pair of Mo(110) electrodes separated by amorphous Al2O3, mean line of the regular Al atoms 3 to 5.5 Å from the metal in the amorphous Al2O3 in a stack by LAK ΔSCF on r2SCAN geometries (remark: one small model of the interface; the stack has a lower, rebuilt form; the oxide's binding energies are probably too high) → core-level Al 2p binding energy (from the Fermi level, calibrated to one measured line) 75.28 eV